First-principles data

PtBr2I2 (Cmmm), Se substituting for I, 1 in 10 | r2SCAN+D3(BJ)-ATM | net spin moment of the cell 1 μB | largest spin moment on one atom 0.561 μB
Ag3Ga2Al6 (R-3m), neutral Ga interstitial, 44-atom cell, from the pure elements | MACE-MPA-0 (machine-learned potential) | defect formation energy 1.62 eV